Compound & Symmetry & Theory & Remark & Result \\
\hline
CuAgCo & P3m1 & GGA-PBEsol & not the ground state & D$_{calc}$ 9.836 g/cm3; mean nearest-neighbour distance 2.532 Å; cell length a 2.636 Å; lattice parameter c 6.464 Å; average distance from the Ag site to its 12 nearest neighbors 2.677 Å \\
Pb$_{7}$SiC$_{8}$ & P3m1 & rev-vdW-DF2 & - & D$_{calc}$ 9.339 g/cm3; mean nearest-neighbour distance 2.140 Å; cell length a 3.282 Å; lattice parameter c 30.02 Å; mean first-shell distance at the Pb site 2.255 Å \\
Ti$_{2}$HfPb$_{3}$O$_{9}$ & Pm & GGA-PBEsol & - & D$_{calc}$ 8.860 g/cm3; mean nearest-neighbour distance 2.027 Å; cell length a 5.729 Å; lattice constant b 3.973 Å; lattice parameter c 8.914 Å; interaxial angle β in the conventional cell 106.2 deg \\
W3Zr5Si6Ge2 & Pmm2 & GGA-PBEsol & - & D$_{calc}$ 8.176 g/cm3; mean nearest-neighbour distance 2.627 Å; cell length a 3.449 Å; lattice constant b 7.853 Å; lattice parameter c 9.908 Å; average distance from the Zr site to its 12 nearest neighbors 2.955 Å \\